GaNbO4 (C2/m), (010) surface, ending in GaNbO4 over GaNbO4
functional: r²SCAN
surface energy: 0.97 J/m2